DFT results

r2SCAN+U+rVV10 predicts that rhombohedral Hg3FeO2F6 in R-3m has a net magnetic moment μ of 0.48 Bohr magnetons per atom.